{"compound": "aqueous cleavage of the Si-Si bond of SiH3-SiH3 (a cluster model of silicon) by water (helped by HF)", "system": "3 extra explicit H2O, [etchant] = 1 M, direct route, no adduct", "method": "r2SCAN-D4/SMD//B3LYP-D4", "remark": "this method missed its lab check; the change with temperature is unreliable", "per-bond log10 TST rate (rate in s⁻¹) for 1 M etchant at T = 80 °C": -8.2}
{"compound": "coherent epitaxial Al layer on clean MgO(100)", "method": "rev-vdW-DF2", "remark": "the same calculation in r2SCAN+rVV10 missed its lab check on wetting", "layer 1 addition energy per atom, relative to the equilibrium bulk metal (negative: wets) [eV]": 0.78, "film growth energy per atom for monolayer 2, referenced to the relaxed bulk metal [eV]": 0.12, "first-monolayer wetting energy per unit area relative to the bulk metal (negative = wetting) [J m-2]": 1.43, "binding energy per atom of the first monolayer relative to free atoms (positive = bound) [eV]": 2.56}
{"compound": "α-Al2O3", "space_group": "R-3c, #167", "system": "Br on the O site, μ_tot(q = +3) = 2 μB, μ_tot(q = +2) = 1 μB", "method": "HSE06", "remark": "one charge is never the lowest (negative U); the spin is unsure; such values missed their lab check", "Franck–Condon relaxation energy in charge state +3 after a vertical transition from charge state +2 [eV]": 1.21, "S_HR in charge state +3, from the geometry of charge state +2": 22, "effective vibrational energy ħΩ of the charge +3 state along the +3/+2 configuration coordinate [meV]": 44, "Franck–Condon relaxation energy in charge state +2 after a vertical transition from charge state +3 [eV]": 1.32, "S_HR in charge state +2, from the geometry of charge state +3": 23, "effective vibrational energy ħΩ of the charge +2 state along the +3/+2 configuration coordinate [meV]": 49}
{"compound": "CaCu5", "space_group": "P6/mmm, #191", "method": "TASK", "remark": "not checked against measurements", "ρ₀λ product along a (constant mean free path approximation) [×10⁻¹⁶ Ω m²]": 13.4, "(ρ₀λ)_c, constant mean free path [×10⁻¹⁶ Ω m²]": 6.54, "directionally averaged resistivity–mean free path product, constant-λ approximation [×10⁻¹⁶ Ω m²]": 9.94}
{"compound": "adsorbate-free Rh (111) facet", "system": "C atom (in CH3Cl2Si; bonded to 3 H and Si) of reacted SiMeCl3 (split into CH3Cl2Si (on Rh) and Cl (on Rh)), adsorption density 1.01 nm⁻²", "method": "r2SCAN ΔSCF on r2SCAN+rVV10 geometries", "remark": "its lab check passed, but had no case like this; other products may be lower", "C 1s binding energy (referenced to the Fermi level, calibrated to one measured line) [eV]": 284.03}
{"compound": "monoclinic HfO2, space group P21/c, doped with barium (3.12% of cation sites) and containing 1.56% compensating oxygen vacancies", "system": "in-plane lattice fixed to the polar phase's (001) plane at +1% biaxial strain, most stable orientation of this phase, one Hf31BaO63 special quasirandom structure", "method": "r²SCAN", "remark": "not checked against measurements", "min(a_pc, b_pc, c_pc) [Å]": 5.083, "length of the middle pseudocubic axis [Å]": 5.250, "longest pseudocubic lattice parameter [Å]": 5.322}
{"compound": "CoSi2(111) without adsorbates, its outer trilayer consisting of one Co plane between two Si planes", "system": "N atom (bonded to 2 Si and 2 Co of the surface) of reacted NF3 (split into N (on Co and Si) and 3 × F (on Si)), adsorption density 0.91 nm⁻²", "method": "PBEsol ΔSCF on r2SCAN+rVV10 geometries", "remark": "its lab check passed, but had no case like this; other products may be lower", "N 1s binding energy (referenced to the Fermi level, calibrated to one measured line) [eV]": 397.07}
{"compound": "CHC adsorbed on Si-terminated ZrSi2(021) (axes c < a < b)", "method": "rev-vdW-DF2", "remark": "this method missed its lab check", "ΔE_form (ref. CH4(g) and H2(g)) [eV]": 2.72}
{"compound": "the aqueous cleavage of the Si-O bond of Si(OH)2-O in the ring Si(OH)2O(SiH2O) (a cluster model of strained SiO2) by water", "system": "3 further explicit waters, in pure water, associative path", "method": "DLPNO-CCSD(T)/CBS//B3LYP-D4 plus ωB97M-V/SMD solvation", "remark": "this method missed its lab check; in ωB97M-V/SMD it lies below a neighboring minimum, so is no barrier from that side", "relative free energy of the second transition structure (H transfer) at 25 °C, with the sum of the isolated reactants set to zero [kJ/mol]": 19.3}
{"compound": "Sb adatom defect on a suspended 1T-HfS2 monolayer", "method": "HSE06", "remark": "a further charge may be stable; a charge is only barely stable", "stable charge state at midgap Fermi level [e]": 1, "upper end of the range of stable charges [e]": 2, "stable charge state, min. [e]": -1}
{"compound": "MoBr4⁻ + Cl dissociation channel of electron attachment to an isolated MoClBr4 molecule", "method": "r2SCAN-D4//ωB97X-D3(BJ)", "remark": "not checked against measurements", "thermochemical threshold E_th(0 K) [eV]": -0.62}
{"compound": "Ta4N5", "space_group": "I4/m", "system": "r2SCAN structure", "method": "r2SCAN + spin-orbit coupling + Boltzmann transport with a constant mean free path", "remark": "not checked against measurements", "transverse orbital magnetoresistance Δρ/ρ at Bλ = 100 T nm (averaged over three axes) [%]": 0.70, "transverse orbital magnetoresistance Δρ/ρ at Bλ = 1000 T nm (averaged over three axes) [%]": 28, "longitudinal orbital magnetoresistance Δρ/ρ at Bℓ = 100 T nm, averaged over three axes [%]": 0.11, "longitudinal orbital magnetoresistance Δρ/ρ at Bℓ = 1000 T nm, averaged over three axes [%]": 4.0}
{"compound": "2H-WS2", "space_group": "P63/mmc", "system": "P on S's site", "method": "HSE06", "remark": "may be too deep; not checked against measurements", "acceptor ionization energy (0/-) [eV]": 0.12, "(0/-) defect level below the bottom of the conduction band [eV]": 1.47}
{"compound": "single Cr atom on free-standing graphene with a C monovacancy whose 3 edge atoms are substituted by N", "method": "r2SCAN+rVV10", "remark": "this method missed its lab check", "binding energy at the most stable site, relative to the free atom (positive = bound) [eV]": 3.85, "most favourable site energy per Cr atom relative to bulk Cr [eV]": -0.11, "energy at the most stable site relative to an adatom on the pristine sheet [eV]": -3.44}
{"compound": "Si0.5Ge0.5(001)-(2×1) with H background coverage around the reaction site", "system": "reaction Si2H6(g) → SiH3* + SiH3* (dissociative adsorption) at the two atoms of one dimer (bare Si and bare Si), surface cell area 2.46 nm²", "method": "RPBE//r2SCAN+rVV10", "remark": "r2SCAN+rVV10 missed its lab check on barriers; one random arrangement of the alloy", "transition-state energy relative to the adsorbed state [eV]": 0.52, "relative energy of the transition state (zero = separated reactants) [eV]": 0.83, "activation energy for the back reaction [eV]": 2.66, "energetic span of the reaction path (largest rise from any state to a later one) [eV]": 0.83}
{"compound": "gas-phase oxidative addition Rh(MeCp) + Si2H6 → Rh(MeCp)(SiH3)2", "method": "ωB97X-D3(BJ)", "charge on the rhodium centre in the product by Hirshfeld partitioning [e]": 0.23}
{"compound": "perovskite BaTiO3", "system": "(001) film at +3% biaxial strain, space group Amm2", "method": "r2SCAN+rVV10", "remark": "not checked against measurements", "effective coordination number of Ti": 4.5, "maximum atomic displacement of Ti relative to its ideal position [Å]": 0.26, "maximum atomic displacement of O relative to its ideal position [Å]": 0.07}
{"compound": "Si vacancy (V_Si) near the interface of a coherent Si0.75Ge0.25 film on Si(001)", "system": "2.1 Å into the Si0.75Ge0.25 from interface 1, site bonded to 4 Si", "method": "TASK", "remark": "one site in one model; a nearby site is lower; a lower state of another sort isn't counted; the same calculation in HSE06 missed its lab check", "thermodynamic charge transition level ε(0/-1) referenced to the Si0.75Ge0.25 valence band maximum [eV]": 0.43}
{"compound": "SiF2CH3* ⟶ SiFCH3* + F* at the Si-terminated (011) facet of PtSi (lattice constants b < a < c)", "method": "rev-vdW-DF2", "remark": "this method missed its lab check", "energy barrier for the surface reaction from the adsorbed initial state [eV]": 0.59}
{"compound": "3C-SiC", "space_group": "F-43m, #216", "system": "Cr on the Si site", "method": "r2SCAN with HSE06 band edges", "remark": "less sure for a partly filled d or f shell; a charge may not be stable; this method missed its lab check", "(2+/+) defect level above the top of the valence band [eV]": 0.15, "(2+/+) defect level below the bottom of the conduction band [eV]": 2.08}
{"compound": "reaction HMe-amd* → Me-amd* + H* on Co/Si-terminated CoSi(100)", "system": "HMe-amd: N,N'-dimethylacetamidine, Me-amd: N,N'-dimethylacetamidinate", "method": "rev-vdW-DF2", "remark": "not checked against measurements", "ΔE_rxn (species adsorbed separately) [eV]": -0.46}
{"compound": "non-crystalline In–Ga–Zn oxide with [In]:[Ga]:[Zn] = 1:1:2", "system": "O atom (neighbours Ga at 1.86 Å (which has 4 O), In at 2.10 Å (5 O), In at 2.11 Å (4 O); 3.51 Å from the defect) at an O vacancy (charge +1; the missing O was bonded to 1 In, 1 Ga and 2 Zn; nearest metals Zn at 1.8 Å, In at 2.0 Å, Zn at 2.3 Å, Ga at 2.5 Å and Zn at 3.2 Å)", "method": "r²SCAN", "remark": "not checked against measurements; a learned potential made the glass; it may ionize in a larger cell; this form is never the stable one in HSE06", "¹⁷O Fermi contact term [MHz]": -66.9, "principal value of A(¹⁷O) with the smallest magnitude [MHz]": -58.4, "intermediate-magnitude principal value of the ¹⁷O hyperfine tensor [MHz]": -58.6, "largest-magnitude principal value of the ¹⁷O hyperfine tensor [MHz]": -83.5}
{"compound": "aqueous oxidation of the Si-Si bond of SiH2-SiH2 in the ring SiH2(SiH2)5 (a cluster model of amorphous silicon) by HO2⁻", "system": "reactants plus 3 explicit H2O, etchant conc. 1 M, multistep oxidative route", "method": "LC-ωPBE-D3(BJ)/SMD//B3LYP-D4", "remark": "this method missed its lab check", "Gibbs free energy of the reactant complex relative to the separated reactants at 25 °C [kJ/mol]": 30.9, "free energy of the Si–O bond-forming transition state TS1 relative to the isolated reactants at 25 °C [kJ/mol]": 38.1, "Gibbs free energy of the intermediate (adduct) relative to the separated reactants at 25 °C [kJ/mol]": 29.3, "ΔG‡ of TS2 for Si–O formation with Si–Si cleavage, O–O cleavage and H transfer at 25 °C, measured from the separated reactants [kJ/mol]": 72.7, "Gibbs free energy of the product complex relative to the separated reactants at 25 °C [kJ/mol]": -470.1}
{"compound": "the gas-phase dissociation Si(OMe)3(OAc)⁻ → Si(OMe)3⁻ + OAc", "method": "ωB97M-V//ωB97X-D3(BJ)", "remark": "not checked against measurements; the ion is at best metastable", "ΔE_diss(0 K) [eV]": 3.58}